First-principles data

compound  system  functional  remark  Ev vs. top-surface vacuum level [eV]  vacuum-aligned CBM (top-side vacuum reference) [eV]
antiparallel HfS2/GaS heterobilayer with AbbA BaC stacking (HfS2 on top)  registry given bottom first, anions in caps, strained to a shared lattice constant a  DFT-LDA  not checked against measurements  -6.276  -5.473